With DFT-LDA, we obtain for Mo1 Se3 Te1 W1 [P3m1, No. 156] a calculated smallest direct gap of 0.968 eV.